A (110) slab of thortveitite-type magnesium pyroarsenate (C2/m) (10.4 Å thin film) was studied in GGA-PBE, where its conduction band minimum below the vacuum level equals 4.32 eV.
A (010) slab of ordered Sr₀.₂₅Ca₀.₇₅O (C2/m) (6.9 Å thin film) was studied in PBE+D3, where its conduction band minimum below the vacuum level equals 1.26 eV.
Within HSE06@PBE, a nanosheet of ordered Hf₀.₅Zr₀.₅SSe (Cm) (2-layer-thick film) is found to have a conduction band minimum below the vacuum level of 4.75 eV.
The (10-10) surface of InAlS3 (R-3) (5.5 Å film) was studied in PBE+D3, where its conduction band minimum below the vacuum level equals 4.67 eV.
Within PW91, a (110) slab of zincblende aluminum phosphide (5.8 Å thin film) is found to have a conduction band minimum below the vacuum level of 5.22 eV.
In experiments on BaTe (cubic, Fm-3m), the electron affinity is 1.43 eV (298 K). A (110) slab of rocksalt barium telluride (Fm3̄m) (7.5 Å thin film) was studied in HSE, where its conduction band minimum below the vacuum level equals 2.47 eV.
Within PBE+D3, the (11-20) surface of GaAlAs2 (P3m1) (10.0 Å film) is found to have a conduction band minimum below the vacuum level of 3.82 eV.
A (112̄0) slab of ordered Ge₀.₂₅Si₀.₇₅ (R3m) (9.7-Å-thick slab passivated with hydrogen) was studied in HSE06@PBE, where its conduction band minimum below the vacuum level equals 3.31 eV.
The (11-20) surface of GaAlAsSb (P3m1) (6.2 Å film) was studied in GGA-PBE, where its conduction band minimum below the vacuum level equals 4.60 eV.
Within WC, a (112̄0) slab of In₂CS (R3m) (9.6 Å thin film) is found to have a conduction band minimum below the vacuum level of 4.46 eV.
A (112̄0) slab of ordered HgS₀.₅Te₀.₅ (P3m1) (6.6 Å thin film) was studied in GGA-PBEsol, where its conduction band minimum below the vacuum level equals 4.28 eV.
Within GGA-PBEsol, a nanosheet of ScTeCl (with +1% equibiaxial strain applied in the sheet plane) (remark: doubtful) is found to have a conduction band minimum below the vacuum level of 3.80 eV.